We ran r2SCAN on SiO2 (P3121) (α-quartz structure, in uniaxial strain normal to (0001), lateral lattice held) (remark: not checked against measurements; another distortion may set in much earlier; the crystal gives way abruptly) and found that its uniaxial-strain ideal strength σ_ideal at the first Cauchy stress maximum is 62.6 GPa and its engineering strain corresponding to the ideal tensile strength is 42.8 %.
When bis(ethylcyclopentadienyl)ruthenium adsorbed on a full inhibitor layer of (dimethylamino)trimethylsilane (bound by SiMe3(NMe2) + H* → SiC3H9* + C2H7N; 2.7 per nm²) on amorphous Al2O3 with 7.2 OH/nm² (lateral cell area: 1.11 nm²) is calculated with ωB97M-V//r2SCAN+rVV10 (remark: not checked against measurements; one patch of a glass that a learned potential made; the slab has a lower form), the non-dissociative adsorption energy (negative if bound) is -0.88 eV.
We ran HSE06-D3(BJ)//r2SCAN+rVV10 on the etch step (*Si)GeH(OH)2 + HF(g) + H2O(g) → *SiH + GeHF(OH)2(g) + H2O(g) (HF breaking the last Ge-Si back bond, with H2O as the proton's relay) on H-Si(111) surface with each top Si atom singly terminated (periodic slab with a lateral area of 1.15 nm²) (remark: its k-points omit Γ, so the gap may be too wide) and found that its calculated initial thin-slab band gap including surface states is 1.85 eV, its E_HOMO − E_vac of the slab before reaction is -5.38 eV, its energy of the lowest unoccupied state of the initial slab, referenced to vacuum is -3.52 eV, its calculated E_LUMO − E_HOMO of the reacted thin slab (surface states counted, any gas product removed) is 1.85 eV, its highest occupied energy level of the slab relative to vacuum after the reaction step and removal of any gaseous product is -5.27 eV and its lowest unoccupied eigenvalue of the reacted slab, referenced to the vacuum level, with no gas-phase products present is -3.42 eV.
We ran RPBE//rev-vdW-DF2 on the reaction SiI* → I* + Si* on Si-terminated ZrSi2(021) (axes c < a < b) (remark: not checked against measurements) and found that its energy of reaction with all species adsorbed separately is -0.27 eV.